{"compound": "aqueous cleavage of the Si-O bond of Si(OH)3-OGe(OH)3 (a cluster model of SiGe's oxide) by water (helped by H3PO4)", "system": "with 3 extra explicit water molecules and 1 M etchant, via an associative route other than the lowest route identified", "method": "ωB97M-V/C-PCM//B3LYP-D4", "remark": "this method missed its lab check", "Gibbs free energy barrier at 25 °C (largest rise from the reactants or any preceding minimum) [kJ mol⁻¹]": 98.5}
{"compound": "the aqueous cleavage of the Si-N bond of Si(NH2)2(OH)-NHSiH3 (a cluster model of silicon nitride) by HF with H3PO4", "system": "3 further explicit waters, etchant at 1 mol/L, its parts already together, associative path", "method": "r2SCAN-D4/SMD//B3LYP-D4", "remark": "this method missed its lab check; the vibrations don't confirm a saddle; probably overstates the barrier, as another protonated group would leave first; ωB97M-V's Si-N barriers are far below those from measured etch rates", "free energy of activation ΔG_act (25 °C, max. rise from reactants or any prior minimum, even off-path) [kJ mol⁻¹]": 64.8, "log10 of the reaction rate per bond in 1/s from the Eyring equation at 25 °C with the preassociated etchant complex at 1 M": 1.4}
{"compound": "the aqueous oxidation of the Si-Si bond of SiH(GeH3)2-SiH3 (a cluster model of SiGe) by HO2⁻", "system": "3 further explicit waters, etchant at 1 mol/L, an alternative to the lowest path found, multistep oxidation", "method": "ωB97M-V/C-PCM//B3LYP-D4", "remark": "this method missed its lab check", "Gibbs free energy barrier at 25 °C (largest rise from the reactants or any preceding minimum) [kJ mol⁻¹]": 47.4}
{"compound": "attack by H2O2, with retention of its O–O bond, that ruptures the Zr–O bond of a Zr(OH)2F-OZr(OH)3 cluster representing ZrO2 in aqueous medium", "system": "with 3 extra explicit water molecules and 1 M etchant, route where the new group first attaches to the metal", "method": "ωB97M-V/SMD//B3LYP-D4", "remark": "this method missed its lab check; a lower path may exist; the metal has fewer neighbors than in many solids, so may react far more easily than its film; the metal may hold too few waters; ωB97M-V's barriers on metals are below measured ones; forms with a further bridge, which can be much lower, were left out", "free energy of activation ΔG_act (25 °C, max. rise from reactants or any prior minimum, even off-path) [kJ mol⁻¹]": 96.3, "log10 k (Eyring, per bond, k in s⁻¹, 25 °C, 1 M etchant)": -4.1}
{"compound": "the aqueous cleavage of the Si-N bond of Si(NH2)3-NHSiH3 (a cluster model of silicon nitride) by OH⁻", "system": "3 further explicit waters, etchant at 1 mol/L, an alternative to the lowest path found, associative path", "method": "ωB97M-V/SMD//B3LYP-D4", "remark": "this method missed its lab check; ωB97M-V's Si-N barriers are far below those from measured etch rates", "Gibbs free energy barrier at 25 °C (largest rise from the reactants or any preceding minimum) [kJ mol⁻¹]": 69.6}
{"compound": "OH⁻ attack on GeH3-H in water leading to Ge–H cleavage", "system": "with 3 extra explicit water molecules and 1 M etchant, via an associative route", "method": "PBE0-D3(BJ)/SMD//B3LYP-D4", "remark": "this method missed its lab check; rough, as its top isn't a saddle; ωB97M-V's barriers for Ge and SiGe are far above those from measured etch rates", "Gibbs free energy barrier at 25 °C (largest rise from the reactants or any preceding minimum) [kJ mol⁻¹]": 119.1, "log10 k (Eyring, per bond, k in s⁻¹, 25 °C, 1 M etchant)": -8.1}
{"compound": "cleavage of the Si–C bond in Si(OH)3-CH2SiH3 (model cluster for SiC or SiCO) by aqueous HF2⁻", "system": "3 further explicit waters, etchant at 1 mol/L, an alternative to the lowest path found, dissociative path", "method": "LC-ωPBE-D3(BJ)/SMD//B3LYP-D4", "remark": "this method missed its lab check", "Gibbs free energy barrier at 25 °C (largest rise from the reactants or any preceding minimum) [kJ mol⁻¹]": 175.1}
{"compound": "the aqueous oxidation of the Si-H bond of Si(SiH3)F2-H (a cluster model of silicon) by H2O2", "system": "3 further explicit waters, etchant at 1 mol/L, multistep oxidation", "method": "r2SCAN-D4/SMD//B3LYP-D4", "remark": "this method missed its lab check", "Gibbs free energy barrier at 25 °C (largest rise from the reactants or any preceding minimum) [kJ mol⁻¹]": 32.4, "log10 k (Eyring, per bond, k in s⁻¹, 25 °C, 1 M etchant)": 7.1}
{"compound": "Si–N bond-breaking reaction between HF2⁻ and a cluster mimicking silicon nitride (Si(NHSiH3)2(OH)-NHSiH3) under aqueous conditions", "system": "with 3 extra explicit water molecules and 1 M etchant, via an associative route other than the lowest route identified", "method": "LC-ωPBE-D3(BJ)/SMD//B3LYP-D4", "remark": "this method missed its lab check; ωB97M-V's Si-N barriers are far below those from measured etch rates", "Gibbs free energy barrier at 25 °C (largest rise from the reactants or any preceding minimum) [kJ mol⁻¹]": 68.6}
{"compound": "aqueous-phase scission of the silicon–oxygen bond in SiF3-OSiH3 (a molecular model for SiO2) by NH3", "system": "with 3 extra explicit water molecules and 1 M etchant, via an associative route other than the lowest route identified", "method": "ωB97M-V/C-PCM//B3LYP-D4", "remark": "this method missed its lab check; rough, as a constrained structure stands in for a saddle", "Gibbs free energy barrier at 25 °C (largest rise from the reactants or any preceding minimum) [kJ mol⁻¹]": 85.4}
{"compound": "the aqueous cleavage of the Ge-O bond of Ge(GeH3)3-OH (a cluster model of germanium) by HF2⁻", "system": "3 further explicit waters, etchant at 1 mol/L, associative path", "method": "ωB97M-V/SMD//B3LYP-D4", "remark": "this method missed its lab check", "Gibbs free energy barrier at 25 °C (largest rise from the reactants or any preceding minimum) [kJ mol⁻¹]": 55.2, "log10 k (Eyring, per bond, k in s⁻¹, 25 °C, 1 M etchant)": 3.1, "log_10 of the per-bond second-order Eyring rate constant (M⁻¹ s⁻¹) at 25 °C in the dilute limit": 3.1}
{"compound": "aqueous-phase scission of the tin–oxygen bond in Sn(OH)3-OSn(OH)3 (a molecular model for SnO2) by H3PO4", "system": "with 3 extra explicit water molecules and 1 M etchant, route where the new group first attaches to the metal", "method": "PBE0-D3(BJ)/SMD//B3LYP-D4", "remark": "this method missed its lab check; rough, as its top isn't a saddle; the metal has fewer neighbors than in many solids, so may react far more easily than its film; the metal may hold too few waters; ωB97M-V's barriers on metals are below measured ones; forms with a further bridge, which can be much lower, were left out", "Gibbs free energy barrier at 25 °C (largest rise from the reactants or any preceding minimum) [kJ mol⁻¹]": 35.9, "log10 k (Eyring, per bond, k in s⁻¹, 25 °C, 1 M etchant)": 6.5}
{"compound": "the aqueous cleavage of the Ge-Ge bond of GeH(GeH3)(SiH3)-GeH3 (a cluster model of SiGe) by F⁻", "system": "3 further explicit waters, etchant at 1 mol/L, direct path with no adduct", "method": "ωB97M-V/SMD//B3LYP-D4", "remark": "this method missed its lab check; ωB97M-V's barriers for Ge and SiGe are far above those from measured etch rates", "Gibbs free energy barrier at 25 °C (largest rise from the reactants or any preceding minimum) [kJ mol⁻¹]": 163.4, "log10 k (Eyring, per bond, k in s⁻¹, 25 °C, 1 M etchant)": -15.8, "log_10 of the per-bond second-order Eyring rate constant (M⁻¹ s⁻¹) at 25 °C in the dilute limit": -15.8}
{"compound": "the aqueous oxidation of the Ge-Sn bond of GeH2(OH)-SnH3 (a cluster model of GeSn) by peracetic acid", "system": "3 further explicit waters, etchant at 1 mol/L, one-step oxidation", "method": "LC-ωPBE-D3(BJ)/SMD//B3LYP-D4", "remark": "this method missed its lab check; B3LYP-D4 and ωB97M-V disagree, so the saddle may be misplaced", "Gibbs free energy barrier at 25 °C (largest rise from the reactants or any preceding minimum) [kJ mol⁻¹]": 146.9, "log10 k (Eyring, per bond, k in s⁻¹, 25 °C, 1 M etchant)": -12.9}
{"compound": "the aqueous oxidation of the Si-Ge bond of Si(GeH3)2F-GeH3 (a cluster model of SiGe) by HO2⁻", "system": "3 further explicit waters, etchant at 1 mol/L, multistep oxidation", "method": "r2SCAN-D4/SMD//B3LYP-D4", "remark": "this method missed its lab check; rough, as its top isn't a saddle; ωB97M-V's barriers for Ge and SiGe are far above those from measured etch rates", "free energy of activation ΔG_act (25 °C, max. rise from reactants or any prior minimum, even off-path) [kJ mol⁻¹]": 42.9, "log10 k (Eyring, per bond, k in s⁻¹, 25 °C, 1 M etchant)": 5.3}
{"compound": "Ga-Sb bond oxidation in an aqueous medium with H2O2 as the oxidizing agent (GaSb represented by a GaCl2(H2O)-SbH2 cluster)", "system": "3 additional explicit water molecules, 1 M etchant, stepwise oxidation", "method": "ωB97M-V/C-PCM//B3LYP-D4", "remark": "this method missed its lab check; B3LYP-D4 and ωB97M-V disagree, so the saddle may be misplaced; probably too high, as this functional overestimates saddles with a long O-O bond; the metal has fewer neighbors than in many solids, so may react far more easily than its film; the metal may hold too few waters; ωB97M-V's barriers on metals are below measured ones", "Gibbs free energy barrier at 25 °C (largest rise from the reactants or any preceding minimum) [kJ mol⁻¹]": 107.5, "log10 k (Eyring, per bond, k in s⁻¹, 25 °C, 1 M etchant)": -6.0}